Within MACE-MPA-0 (machine-learned potential), V3Cr2W3 (Fmmm) is found to have a shear modulus (Hill average) of 98.26 GPa, a Young's modulus (Hill average) of 265.1 GPa, a highest zone-centre vibration of the computed cell of 300.9 cm⁻¹, an energy of mixing from V3W5 and V3Cr5 in the Im-3m structure of 53.10 meV/atom, a Poisson's ratio (Hill average) of 0.349 and a longitudinal speed of sound in a polycrystal of 5.990 km/s.
Magnesium incorporated on the tin sublattice (Mg_Sn) in L12 Pd₃Sn (Pm3̄m, #221) (substituted fraction x = 1/8) was studied in HSE06 (remark: doubtful), where its net spin moment of the cell equals 0.250 μB and its largest spin moment on one atom equals 0.026 μB.
Within PBEsol, Rb2PdPtO4 (Amm2) is found to have a bulk modulus of 31 GPa.
Within HSE06, CsNa₄LiBi₂ (P3m1, #156) is found to have an energy of mixing from CsNa5Bi2 and CsLi5Bi2 in the P3m1 structure of 31.99 meV/atom.
Within r2SCAN, the (110) surface of NaBaHgBi (F-43m) (5.7 Å film) is found to have a calculated smallest direct gap of 1.286 eV.
Within MACE-MPA-0 (machine-learned potential), AlNb₂W₅ (Pm, #6) is found to have a shear modulus (Hill average) of 91.60 GPa, a Young's modulus (Hill average) of 247.2 GPa, a highest zone-centre vibration of the computed cell of 281.5 cm⁻¹, a Poisson's ratio (Hill average) of 0.349, a longitudinal speed of sound in a polycrystal of 5.238 km/s and a transverse speed of sound in a polycrystal of 2.521 km/s.
Within r2SCAN, Mg3Pt2Sn2 (P63/mmc) is found to have a density of states within about 0.4 eV of the Fermi level of 0.295 states/eV per atom.
Platinum incorporated on the vanadium sublattice (Pt_V) in tetragonal scheelite BiVO₄ (substituted fraction x = 1/4) was studied in SCAN+rVV10 (remark: doubtful: it includes the strain energy of another functional's geometry), where its substitution energy equals 10.14 eV.
A neutral N vacancy (site 5 of 6) in Ga3AlB4N8 (Cm) (32-atom cell) was studied in Hartree-Fock, where its net spin moment of the cell equals 1 μB and its largest spin moment on one atom equals 0.190 μB.
Within r2SCAN, a (0001) film of Ta2Nb5 (about 13 Å thick ({111} on the underlying cubic axes), with Ti for the outermost Ta) is found to have a density of states within about 0.2 eV of the Fermi level of 1.431 states/eV per atom.
Within PBEsol, Zn substituting for Pd (site 1 of 4) in YNb2Pd9 (I4/mmm) (1 in 18) is found to have a substitution energy of 0.65 eV.
Within DD-r2SCANH, a neutral vacancy on the lithium sublattice (V_Li) in LiScTi₂O₆ (Pmc2₁, #26) (40-atom host supercell) is found to have a calculated gap between filled and empty levels of 2.521 eV, a net spin moment of the cell of 1 μB and a largest spin moment on one atom of 0.425 μB.
A neutral vacancy on the scandium sublattice (V_Sc) (11-fold site) in Sc₆PtSe₂ (P6̄2m, #189) (27-atom host supercell) was studied in r2SCAN, where its density of states within about 0.4 eV of the Fermi level equals 0.941 states/eV per atom.
NbSn₂ (I4/mcm, #140) was studied in optPBE-vdW (remark: doubtful: it includes the strain energy of another functional's geometry), where its formation energy equals -0.06 eV per atom.
Within HSE06, a (112̄0) slab of Ti₃WRu₄ (R3̄m, #166) (film thickness 10.8 Å) (remark: doubtful: it includes the strain energy of another functional's geometry) is found to have a surface energy of 2.45 J/m².
Within optB88-vdW, arsenic incorporated on the nitrogen sublattice (As_N) (next to 3 Hf and 3 Sc) in Sc₅Hf₃N₈ (R3̄m, #166) (substituted fraction x = 1/16) (remark: doubtful: it includes the strain energy of another functional's geometry) is found to have a substitution energy of 5.73 eV.